{"compound": "BaScV2O8", "space_group": "P-3m1", "method": "r²SCAN", "remark": "doubtful", "near-Fermi-level density of states (DOS, window half-width ≈ 0.4 eV) [states/eV per atom]": 0.529}
{"compound": "MgCdHg2S4", "space_group": "I-42m", "system": "Tl_Cd, 1 out of 8", "method": "r²SCAN+D3(BJ)-ATM", "remark": "doubtful: the moment doesn't fit the electron count, so bands are partly filled on this k-mesh", "net spin magnetic moment per cell [Bohr magnetons]": 0.750, "maximum site-projected spin moment [Bohr magnetons]": 0.154}
{"compound": "hexagonal perovskite Ba5Nb4O15", "system": "Te_Nb (6-fold site), 1 out of 4", "method": "HSE", "a-axis lattice constant [angstrom]": 5.829, "c-axis length [angstrom]": 11.85, "mean dopant-site bond length (CN = 6) [angstrom]": 2.056, "relative change in volume per atom [%]": 1.614}
{"compound": "Co2Ga2Sn", "space_group": "P-3m1", "system": "(0001) surface, 14.6 Å film", "method": "r²SCAN", "average nearest-neighbor distance [angstrom]": 2.436, "film thickness (nucleus to nucleus) [angstrom]": 13.19, "minimum interatomic distance [angstrom]": 2.359}
{"compound": "Hf3Pd4", "space_group": "R-3", "system": "neutral Hf-on-Pd antisite (14-fold site), 28-atom cell", "method": "r²SCAN", "near-Fermi-level density of states (DOS, window half-width ≈ 0.4 eV) [states/eV per atom]": 0.741}
{"compound": "Y2ScN3", "space_group": "P-3m1", "method": "PET-MAD-S 1.6 (machine-learned potential)", "formation energy from the elements [eV per atom]": -2.03}
{"compound": "ZrTiCSe", "space_group": "P63mc", "system": "V_C⁰, 32-atom supercell, elemental reference states", "method": "GGA-PBEsol", "formation enthalpy [eV]": 2.98}
{"compound": "Ca2Pt4Zn3Ga", "space_group": "P-4m2", "method": "N12", "near-Fermi-level density of states (DOS, window half-width ≈ 0.4 eV) [states/eV per atom]": 0.326}
{"compound": "LaGa3Al", "space_group": "I4mm", "system": "(100) surface, 6.7 Å film", "method": "HSE", "calculated band gap [eV]": 0.00}
{"compound": "Rb2TlFeO4", "space_group": "I-4", "method": "MACE-MPA-0+D3(BJ) (machine-learned potential)", "remark": "not the ground state", "volume per atom [A^3/atom]": 18.9}
{"compound": "Cu8Se", "space_group": "I4/mmm", "system": "(100) slab, thickness t = 11.7 Å", "method": "HSE", "remark": "doubtful", "near-Fermi-level density of states (DOS, window half-width ≈ 0.2 eV) [states/eV per atom]": 0.209}
{"compound": "Ca2LaNi", "space_group": "P4mm", "system": "(110) slab, thickness t = 5.0 Å", "method": "r²SCAN", "average nearest-neighbor distance [angstrom]": 2.839, "film thickness (nucleus to nucleus) [angstrom]": 2.706, "minimum interatomic distance [angstrom]": 2.466}